clean Co(0001), surface Co atom (bonded to 9 Co, and to N of the adsorbate; 0.4 Å above the adsorbate-free surface's top heavy atom) beside intact adsorbed SiMe3(NMe2), θ = 1.19 nm⁻² / r2SCAN ΔSCF on r2SCAN+rVV10 geometries (remark: its lab check passed, but had no case like this; about the mean of a spin-split line) / Co 2p3/2 binding energy shift relative to the substrate peak -0.15 eV / initial-state contribution to the Co 2p3/2 core-level shift relative to the substrate peak -0.23 eV / relaxation contribution to the Co 2p3/2 chemical shift with respect to the substrate peak 0.08 eV
(111)-oriented CoSi2 with a bare surface ending in the atomic planes Si, Co, Si, surface Co atom (bonded to 7 Si, and to Sn of the adsorbate; 0.4 Å below the adsorbate-free surface's top heavy atom) beside reacted Sn(NMe2)4 (split into C6H18N3Sn (on Co and Si) and C2H6N (on Si)), θ = 0.91 nm⁻² / RPBE ΔSCF on r2SCAN+rVV10 geometries (remark: its lab check passed, but had no case like this; other products may be lower) / Co 2p3/2 binding energy shift relative to the substrate peak -0.22 eV